Calculated properties

Formula  System  Theory  Remark  Mean rate of pure mass-difference scattering of phonons by defects at 2 THz [ns⁻¹]  Mean rate of pure mass-difference scattering of phonons by defects at 3 THz [ns⁻¹]  Mean rate of pure mass-difference scattering of phonons by defects at 4 THz [ns⁻¹]  Mean rate of pure mass-difference scattering of phonons by defects at 6 THz [ns⁻¹]  Mean rate of pure mass-difference scattering of phonons by defects at 8 THz [ns⁻¹]  Mean rate of pure mass-difference scattering of phonons by defects at 12 THz [ns⁻¹]
beta-SiC  hydrogen on the carbon site (H_C), q = +3, defect density 1×10²⁰ cm⁻³, without phonon-carrier scattering  HSE06 (partly with r²SCAN force constants) + T-matrix and Boltzmann transport  the same calculation in r2SCAN missed its lab check on dopants that give free carriers; from a small supercell, whose images affect the defect strongly; rough, as an atom is too loosely held to be harmonic  0.0096  0.049  0.15  0.78  2.9  6.4